Crystal & System & Functional & Sc 4s share of the extra electron's orbital in the relaxed anion [%] & Sc 3d share of the extra electron's orbital in the relaxed anion [%] & Share of the extra electron's orbital in the relaxed anion that lies outside the free atoms' occupied shells [%] & Root-mean-square radius of the extra electron's orbital in the relaxed anion [Å] \\
\hline
gaseous Sc(NH2)(OiPr)2 & name: amidodiisopropoxoscandium & ωB97M-V//ωB97X-D3(BJ) & 38 & 29 & 30 & 2.7 \\